With RPBE ΔSCF on r2SCAN+rVV10 geometries, we obtain for an I atom (bonded to 2 Ta of the surface) of reacted HI (split into I (on Ta) and H (on Ta)) on bare cubic TaN(100), distorted (coverage 0.65 per nm²) (remark: its lab check passed, but had no case like this; the thin slab distorts; the surface is metastable, as it has a lower form; the slab is probably too thin, so it may be 0.4 eV off; other products may be lower) a core-level I 3d5/2 binding energy (from the Fermi level, calibrated to one measured line) of 619.88 eV. Calculations on the P-4m2 phase of Si₃Ge with vanadium substituted for 6.25% of its germanium atoms (7.5×10²⁰ dopants per cm³) (ordered alloy, neutral dopants in a periodic supercell, undoped r2SCAN lattice parameters, without SOC) with HSE06 on r2SCAN geometries (remark: not checked against measurements; one dopant per cell can't show mixed charge states) yield a number of free carriers per dopant in the host's bands of 0.00. With HISS, we obtain for a Sb atom occupying a Hf lattice site (Sb_Hf) in HfO₄Zr in Pc, #7 (spin-polarized, total moment 1 μB at charge state 0 and 0 μB at charge state -1) (remark: one charge is never the lowest (negative U); the host also self-traps holes; such values missed their lab check) an emission width at 0 K (hole capture at charge -1) of 0.57 eV. With r2SCAN-D4/SMD//B3LYP-D4, we obtain for the NH₃-assisted Si-N hydrolysis step in aqueous etching of SiCN (modeled by the Si(CH₃)(OH)₂-NHSiH₃ cluster) (1 M etchant, 3 more waters treated explicitly, associative channel, distinct from the lowest-lying path found) (remark: this method missed its lab check; ωB97M-V's Si-N barriers are far below those from measured etch rates) a Gibbs energy barrier at 25 °C (largest rise from the reactants or any minimum reached first) of 79.8 kJ/mol. Calculations on a C atom (bonded to 3 H and Si; one of 2 alike) of intact adsorbed SiMe2Cl2 on clean Ru(0001) (at a coverage of 0.99/nm²) with r2SCAN on r2SCAN+rVV10 geometries (remark: at best metastable, as a reacted form is lower; the hole is probably overscreened in this small cell) yield a Bader charge of C (with the core hole, counting its charge) of -1.47 e and an adsorbate's gain of Bader electrons with the core hole (which overstates the charge transfer) of 0.42. Calculations on a C atom (in C3H7Cl2Si; bonded to 3 H and C) of reacted Si(nPr)Cl3 (split into C3H7Cl2Si (on Cu and O) and Cl (on Cu)) on pristine Cu₂O (111) facet (at a coverage of 0.81/nm²) with r2SCAN on r2SCAN+rVV10 geometries (remark: another termination may be more stable; the surface is metastable, as it has a lower form; includes a rearrangement of the slab; other products may be lower) yield a Bader charge of C (ground state) of -0.06 e, a Bader charge of C (with the core hole, counting its charge) of -1.13 e and an adsorbate's gain of Bader electrons with the core hole (which overstates the charge transfer) of 0.14. With RPBE, we obtain for interfacial diffusion of Cl at the Rh(111)/β-Si₃N₄(0001) coincidence interface (25:3 lattice match, 30° rotation, strains of 2% and 2% in Si₃N₄) (remark: the same calculation in r2SCAN missed its lab check; an idealized interface) a segregation energy from its most stable site in bulk Rh (negative if bound) of -2.29 eV. With DFT (LDA), we obtain for perovskite KTaO3 with 6 Nb for Ta in 8 formula units (one quasi-random cell, stress-free, space group Cm, pseudocubic axes a ≤ b ≤ c) (remark: not checked against measurements; one mode may be slightly unstable; includes local shifts around the defects) a mean polar displacement of Ta along a of 0.038 Å, a mean polar displacement of Ta along b of 0.038 Å and a mean polar displacement of Ta along c of 0.037 Å.